Calculated properties

G0W0@ωB97X-D3(BJ)//ωB97X-D3(BJ) run on gaseous MgBr2, name: magnesium dibromide (remark: not checked against measurements) finished: binding energy of occupied level 2 (counted from the highest, with levels of like energy grouped) = 11.8 eV, binding energy of occupied level 3 (counted from the highest, with levels of like energy grouped) = 12.6 eV, binding energy of occupied level 4 (counted from the highest, with levels of like energy grouped) = 23.6 eV
G0W0@ωB97X-D3(BJ)//ωB97X-D3(BJ) run on gaseous GaBr3(PMe3), name: tribromo(trimethylphosphine)gallium (remark: not checked against measurements) finished: binding energy of occupied level 2 (counted from the highest, with levels of like energy grouped) = 9.8 eV, binding energy of occupied level 3 (counted from the highest, with levels of like energy grouped) = 10.1 eV, binding energy of occupied level 4 (counted from the highest, with levels of like energy grouped) = 10.3 eV, binding energy of occupied level 5 (counted from the highest, with levels of like energy grouped) = 11.6 eV, binding energy of occupied level 6 (counted from the highest, with levels of like energy grouped) = 13.4 eV, binding energy of occupied level 7 (counted from the highest, with levels of like energy grouped) = 14.6 eV